Calculated properties

Within r²SCAN, the Mg_{Al}–v_{O} complex in rhombohedral perovskite lanthanum aluminum oxide (charge state -1) (remark: the vacancy's electrons may be shared out unevenly) is found to have an O Bader charge averaged over 2 atoms located 3.3 Å from the center of the defect of -1.58 e, an O Bader charge averaged over 2 atoms located 3.5 Å from the center of the defect of -1.57 e and a La Bader charge (one atom, 3.9 Å from the defect center) of 2.14 e.

An O atom (bonded to H and C, and to Hf of the surface; accepting an H bond from N, donating an H bond to O) of intact adsorbed iPrOH on monoclinic HfO2(001) after amination, with bridge-bonded NH2 at 3.8 nm⁻² and bridge-bonded OH at 3.8 nm⁻² (coverage 0.95 × 10¹⁴ cm⁻²) was studied in r2SCAN on r2SCAN+rVV10 geometries (remark: the surface is metastable, as it has a lower form), where its ground-state Bader charge of O equals -1.26 e, its Q_Bader of O (final state, incl. core-hole charge) equals -0.80 e and its gain in QTAIM electron population of the adsorbate due to the core hole (exaggerates the charge transfer) equals 0.17.

Pb_{Mg} in periclase (magnesia) (charge 0, atom: O with 5 Mg at 1.95 to 2.16 Å and 1 Pb at 2.34 Å, 2.3 Å from the defect) was studied in r²SCAN, where its ground-state Bader charge of O equals -1.59 e and its defect-induced change in the Bader charge on oxygen equals 0.08 e.

Within r²SCAN, an O atom (bonded to 1 Al at 1.89 Å, 3 Zr at 2.19 to 2.38 Å and 1 Ti at 2.23 Å; bonded to the added Al; 2.2 Å into the monoclinic ZrO2(010) from the electrode's outer plane) at Al on N's site (2.4 Å into the monoclinic ZrO2(010) from the electrode's outer plane) in a stack of (010)-oriented monoclinic ZrO2 between two (001)-oriented TiN electrodes (remark: one small model of the interface; the stack has a lower, rebuilt form; includes a wider rearrangement of the stack; atoms move off their sites; the stack's own moments are left out) is found to have a ground-state Bader charge of O of -1.56 e and a number of screening electrons drawn onto the core-hole atom in states within roughly 1 eV of the Fermi energy of -0.02.

Within r2SCAN on r2SCAN+rVV10 geometries, an O atom (bonded to H and S; donating an H bond to O) of intact adsorbed MeSO3H on ZrO2(-111) (monoclinic, hydroxylated, bridging OH at 4.5 nm⁻²) (coverage 0.75 × 10¹⁴ cm⁻²) (remark: at best metastable, as a reacted form is lower; a bond of the surface opens) is found to have a ground-state Bader charge of O of -1.33 e, a Q_Bader of O (final state, incl. core-hole charge) of -0.76 e and a gain in QTAIM electron population of the adsorbate due to the core hole (exaggerates the charge transfer) of 0.14.

Within r2SCAN on r2SCAN+rVV10 geometries, a surface O atom (bonded to Si, and to Ga of the adsorbate; 0.3 Å below the adsorbate-free surface's top heavy atom) beside the adsorbed product of the step O-GaCl2* + H → O-GaCl* + HCl (earlier: GaCl3 monomer binds at O-H and loses Cl as HCl) on silanol-terminated SiO2 (α-cristobalite, (101) face) with 4.9 single ≡Si–OH sites per nm² (coverage 0.61 × 10¹⁴ cm⁻²) (remark: the product may have lower forms) is found to have a ground-state Bader charge of O of -1.46 e and a Q_Bader of O (final state, incl. core-hole charge) of -0.84 e.

Within r2SCAN on r2SCAN+rVV10 geometries, an O atom (bonded to C and Si, and to Ti of the surface; O-C 1.43 Å, O-Si 1.70 Å, O-surface Ti 2.21 Å) of intact adsorbed Si(OEt)4 on clean (100)-oriented TiN surface (coverage 0.86 × 10¹⁴ cm⁻²) (remark: the hole is probably overscreened in this small cell) is found to have a Q_Bader of O (final state, incl. core-hole charge) of -0.81 e and a gain in QTAIM electron population of the adsorbate due to the core hole (exaggerates the charge transfer) of 0.39.

An O atom (bonded to 3 Ti of the surface; one of 2 alike) of reacted RuO4 (split into ORu (on Ti) and 3 × O (on Ti)) on Ti(0001) (clean surface) (coverage 0.84 × 10¹⁴ cm⁻²) was studied in r2SCAN on r2SCAN+rVV10 geometries (remark: other products may be lower), where its ground-state Bader charge of O equals -1.25 e, its Q_Bader of O (final state, incl. core-hole charge) equals -0.81 e, its gain in QTAIM electron population of the adsorbate due to the core hole (exaggerates the charge transfer) equals 0.57 and its range of initial-state O 1s core-level shifts among like atoms (max − min) equals 0.05 eV.

Within r2SCAN on r2SCAN+rVV10 geometries, a surface O atom (bonded to 2 Al; accepting an H bond from N; 1.0 Å below the adsorbate-free surface's top heavy atom) beside reacted Ta(NtBu)(NEt2)3 (turned into C16H41N4Ta (with H2 from the slab, on O)) on amorphous Al2O3 with 7.2 OH groups/nm² (coverage 0.45 × 10¹⁴ cm⁻²) (remark: one small patch, and a learned potential made the glass; the surface is metastable, as it has a lower form; other products may be lower) is found to have a ground-state Bader charge of O of -1.60 e and a Q_Bader of O (final state, incl. core-hole charge) of -0.90 e.

Within r2SCAN on r2SCAN+rVV10 geometries, a surface O atom (bonded to 2 La, and to Zr of the adsorbate; 0.2 Å below the adsorbate-free surface's top heavy atom) beside the adsorbed product of the step O-Zr(NMe2)3* + H2O → O-Zr(NMe2)2(OH)* + HNMe2 (earlier: Zr(NMe2)4 binds at O-H and loses NMe2 as HNMe2) on hydroxylated hexagonal La2O3(0001) (10.0 OH/nm²) (coverage 0.83 × 10¹⁴ cm⁻²) (remark: one of several forms of this termination; the surface is metastable, as it has a lower form; the product may have lower forms) is found to have a ground-state Bader charge of O of -1.31 e.

A surface O atom (bonded to Ga, and to Hf of the adsorbate; 0.6 Å below the adsorbate-free surface's top heavy atom) beside the adsorbed product of the step O-H* + O-Hf(NMe2)3* → (O)2Hf(NMe2)2* + HNMe2 (earlier: Hf(NMe2)4 binds at O-H and loses NMe2 as HNMe2) on amorphous InGaZnO4 with 6.9 OH groups/nm² (coverage 0.86 × 10¹⁴ cm⁻²) was studied in r2SCAN on r2SCAN+rVV10 geometries (remark: one small patch, and a learned potential made the glass; the surface is metastable, as it has a lower form; the product may have lower forms), where its ground-state Bader charge of O equals -1.25 e and its Q_Bader of O (final state, incl. core-hole charge) equals -0.74 e.

Bi on Y's site in cubic Y2O3 [Ia-3] (charge +2, on the Y site with 6 O at 2.28 Å) was studied in r²SCAN, where its O Bader charge averaged over 6 atoms located 2.1 Å from the center of the defect equals -1.32 e, its Y Bader charge averaged over 6 atoms located 3.6 Å from the center of the defect equals 2.20 e and its Y Bader charge averaged over 3 atoms located 4.0 Å from the center of the defect equals 2.20 e.

Within r2SCAN on r2SCAN+rVV10 geometries, an O atom (in C5O5W; bonded to C; O-C 1.13 Å) of the adsorbed product of the step W(CO)6 → W(CO)5* + CO* on Pt(111) (clean surface) (coverage 0.94 × 10¹⁴ cm⁻²) (remark: the program warned about the relaxation's electronic state; the product may have lower forms) is found to have a ground-state Bader charge of O of -1.09 e.

Within r²SCAN, the Ta_{Hf}–v_{Hf} complex in ordered Hf0.5Zr0.5O2 [Pc, No. 7] (polar orthorhombic, layer-by-layer Hf/Zr ordering on (001), defect charge -3) is found to have a net Bader charge of one oxygen atom located 3.8 Å from the center of the defect, for the lower-valued of 2 kinds of site there of -1.32 e, a net Bader charge of one oxygen atom located 3.8 Å from the center of the defect, for the higher-valued of 2 kinds of site there of -1.21 e, a Hf Bader charge (one atom, 4.1 Å from the defect center) of 2.64 e, a Zr Bader charge (one atom, 4.8 Å from the defect center) of 2.63 e and an O Bader charge (one atom, 4.9 Å from the defect center) of -1.31 e.